| formula | symmetry | case | method | remark | result |
|---|---|---|---|---|---|
| wurtzite AlN | P63mc | Be on Al's site | r2SCAN meta-GGA | - | shortest Be–N bond length, q = 0 1.71 Å; magnitude of the Be displacement from its lattice site for defect charge 0 0.39 Å |
| gaseous Rh(acac)⁻ | - | anion of: (acetylacetonato)rhodium | ωB97M-V//ωB97X-D3(BJ) | a ground state's spin is unsure; spin-contaminated | ground state multiplicity M 2 |
| fourth intermediate in the aqueous cleavage of the Si-N bond of Si(NH2)2F-NHSiH3 (a cluster model of silicon nitride) by H2SO4 | - | 3 further explicit waters, etchant at 1 mol/L, its parts already together, associative path; at this point: adduct | ωB97M-V/SMD//B3LYP-D4 | - | Wiberg bond index of the Si–N bond to the leaving group 0.68; central Si atomic charge (IAO) 1.79 e; q_IAO(leaving N) -1.19 e |
| HfN | Fm-3m | H trapped at a vacancy of Hf, H next to 1 N | PBEsol on rescaled r2SCAN geometries | not checked against measurements | vacancy trapping energy of interstitial hydrogen neglecting zero-point energy (positive when trapping is favorable) 0.58 eV; zero-point-corrected vacancy binding energy E_bind of interstitial H (ZPE from r2SCAN, positive when binding is favorable) 0.57 eV |
| O substituting for one Ir atom 4.6 Å beneath the stepped Ir(211) surface | - | structural relaxation displaces oxygen from the site | RPBE on rescaled rev-vdW-DF2 geometries | the same calculation in rev-vdW-DF2 missed its lab check on pure metals | substitution energy ΔE_sub (O reservoir: H2O gas minus H2, Ir reservoir: solid Ir) 4.40 eV |
| a-InGaZnO4 | - | Zn atom (neighbours O at 1.96, 1.98, 2.06, 2.16 and 2.27 Å; nearest metal Ga at 2.95 Å; 2.64 Å from the defect) at interstitial H (charge +1; as a hydroxyl; nearest metals Ga at 2.3 Å, Zn at 2.6 Å, In at 2.8 Å, In at 2.9 Å and In at 3.0 Å) | HSE06 on r2SCAN geometries | such values missed their lab check; a learned potential made the glass; includes a lasting rearrangement of the glass | ⁶⁷Zn NMR quadrupolar coupling parameter C_Q -20.2 MHz; asymmetry parameter η of the electric field gradient tensor 0.72 |
| methylated amorphous SiO2 with 2.8 × 10¹⁴ Si-CH3/cm² and 1.4 × 10¹⁴ OH/cm² (SiOCH model) | - | reaction Hthd → thd* + H* (by O-H scission, opening one of the surface's Si-O bonds; Hthd = 2,2,6,6-tetramethyl-3,5-heptanedione (enol)), slab cell with a surface area of 1.45 nm² | rev-vdW-DF2//r2SCAN+rVV10 | not checked against measurements; one patch of a glass that a learned potential made; the slab may have a lower form | reaction energy to the adsorbed products, relative to the separated reactants 0.30 eV |
| Si0.5Ge0.5(100) (2×1) reconstruction with one F on each atom of the dimers | - | etch step (*Ge)2(*SiF)GeF + F2(g) → (*Ge)(*SiF)GeF2 + *GeF (F2 breaking the Ge-Ge back bond), A = 1.22 nm² per surface cell | ωB97M-V//r2SCAN+rVV10 | not checked against measurements; one random arrangement of the alloy | energy change from the separated reactants to the product -5.83 eV |
| amorphous In-Zn oxide (In:Zn = 1:2) | - | In atom (neighbours O at 2.03, 2.08 and 2.13 Å; nearest metal Zn at 2.66 Å; 3.22 Å from the defect) with the most spin in its sphere at an O vacancy holding one H (charge 0; as H on metal; the missing O was bonded to 3 Zn; nearest metals Zn at 1.6 Å, Zn at 1.7 Å, Zn at 2.8 Å, Zn at 3.1 Å and In at 3.2 Å) | r2SCAN meta-GGA | not checked against measurements; a learned potential made the glass; this method's Ga and In couplings were 30 to 70% too small in two measured radicals; the isotropic part lacks core polarization; this form is never the stable one in HSE06 | Fermi contact term for ¹¹⁵In 1756 MHz; A_min(¹¹⁵In) (hyperfine principal value of smallest magnitude) 1662 MHz; second-strongest principal hyperfine coupling to the indium-115 nucleus 1666 MHz; principal value of A(¹¹⁵In) with the largest magnitude 1940 MHz |
| amorphous InGaZnO_x (In/Ga/Zn molar ratio 2/1/1) | - | O atom (bonded to 1 In, 1 Ga and 2 Zn at 1.87 to 2.09 Å), sample 4, generated by quenching, no defect introduced | LAK on r2SCAN geometries | such values missed their lab check; a learned potential made the glass | electric quadrupole coupling constant C_Q of the O-17 nucleus 3.54 MHz |
| clean β-Si3N4(0001) surface | - | Cl atom (in BCl2; bonded to B) of reacted BCl3 (split into BCl2 (on N and Si) and Cl (on Si)), 0.67 nm⁻² coverage | r2SCAN on r2SCAN+rVV10 geometries | the surface is metastable, as it has a lower form; other products may be lower | Bader atomic charge q(Cl) in the electronic ground state -0.68 e; Bader atomic charge q(Cl) in the core-hole final state, hole charge counted 0.04 e; ΔN_Bader of the adsorbate (core-hole state minus ground state, overestimates charge transfer) 0.23 |
| the transition state of the gas-phase protolysis TaF5 + HCl → TaClF4 + HF | - | singlet path | ωB97X-D3(BJ) | - | imaginary frequency magnitude 624 cm-1; sum of Hirshfeld charges on the atoms of the first reactant -0.06 e |